DFT results

When rhombohedral Sr3TaNbO8 [R3m, #160] is calculated with evGW0@r²SCAN, the onset of strong absorption (10 per μm) is 6.857 eV, the reflectance at 589 nm is 9.233 %, the refractive index at 589 nm is 1.873, the extinction coefficient at 589 nm is 0.000, the refractive index at 193 nm is 2.404 and the extinction coefficient at 193 nm is 0.015.
When Ba4SiGe3N8 [P-4] is calculated with r²SCAN50, the onset of strong absorption (10 per μm) is 6.947 eV, the reflectance at 589 nm is 12.28 %, the refractive index at 589 nm is 2.079, the extinction coefficient at 589 nm is 0.000, the refractive index at 193 nm is 2.546 and the extinction coefficient at 193 nm is 0.000.
When orthorhombic antimony oxysulfide (Sb2OS2) [Cmc21, #36] is calculated with GW (G0W0 from r²SCAN), the onset of strong absorption (10 per μm) is 2.312 eV, the reflectance at 589 nm is 34.71 %, the refractive index at 589 nm is 3.858, the extinction coefficient at 589 nm is 0.183, the refractive index at 193 nm is 1.468 and the extinction coefficient at 193 nm is 2.186. Experiment gives Sb2OS2 (kermesite, P-1) a refractive index of 2.75 (at 589 nm, anisotropic crystal).
We ran HSE12 on tetragonal InSb2O4Cl [P4/mmm, #123] and found that its onset of strong absorption (10 per μm) is 4.391 eV, its reflectance at 589 nm is 15.81 %, its refractive index at 589 nm is 2.320, its extinction coefficient at 589 nm is 0.000, its refractive index at 193 nm is 2.952 and its extinction coefficient at 193 nm is 1.222.
When orthorhombic SrYCuSeTe2 [Cmcm, #63] is calculated with B3LYP, the onset of strong absorption (10 per μm) is 3.363 eV, the reflectance at 589 nm is 24.11 %, the refractive index at 589 nm is 2.929, the extinction coefficient at 589 nm is 0.002, the refractive index at 193 nm is 2.281 and the extinction coefficient at 193 nm is 1.927.
We ran PBEsol on orthorhombic tritin tetroxide (Sn3O4) [Pbam, #55] and found that its onset of strong absorption (10 per μm) is 2.351 eV, its reflectance at 589 nm is 25.08 %, its refractive index at 589 nm is 2.976, its extinction coefficient at 589 nm is 0.282, its refractive index at 193 nm is 1.990 and its extinction coefficient at 193 nm is 1.545.
We ran HSE06 on Cu4Ge2Te3Se3 [P1] and found that its onset of strong absorption (10 per μm) is 1.453 eV, its reflectance at 589 nm is 34.93 %, its refractive index at 589 nm is 3.243, its extinction coefficient at 589 nm is 1.391, its refractive index at 193 nm is 2.170 and its extinction coefficient at 193 nm is 1.939.
We ran mBJ on monoclinic Mg3SnSTeSe2 [Cm, #8] and found that its onset of strong absorption (10 per μm) is 2.259 eV, its reflectance at 589 nm is 33.53 %, its refractive index at 589 nm is 3.748, its extinction coefficient at 589 nm is 0.118, its refractive index at 193 nm is 1.920 and its extinction coefficient at 193 nm is 1.819.
We ran HSE06 on orthorhombic Ag2ZnZrSe4 [Fmm2, #42] and found that its onset of strong absorption (10 per μm) is 2.886 eV, its reflectance at 589 nm is 26.30 %, its refractive index at 589 nm is 3.106, its extinction coefficient at 589 nm is 0.011, its refractive index at 193 nm is 1.797 and its extinction coefficient at 193 nm is 1.250.
We ran r2SCAN on ScGa2AlN4 [Ama2] and found that its onset of strong absorption (10 per μm) is 4.282 eV, its reflectance at 589 nm is 17.52 %, its refractive index at 589 nm is 2.440, its extinction coefficient at 589 nm is 0.000, its refractive index at 193 nm is 2.623 and its extinction coefficient at 193 nm is 1.850.
We ran HSE06+D3 on triclinic AgGaP2SeS5 [P1, #1] and found that its onset of strong absorption (10 per μm) is 3.674 eV, its reflectance at 589 nm is 20.77 %, its refractive index at 589 nm is 2.675, its extinction coefficient at 589 nm is 0.000, its refractive index at 193 nm is 2.749 and its extinction coefficient at 193 nm is 1.384.
When rhombohedral Sc4Si3GeO14 [R-3m, #166] is calculated with PBEsol, the onset of strong absorption (10 per μm) is 4.693 eV, the reflectance at 589 nm is 14.28 %, the refractive index at 589 nm is 2.215, the extinction coefficient at 589 nm is 0.000, the refractive index at 193 nm is 2.521 and the extinction coefficient at 193 nm is 1.158.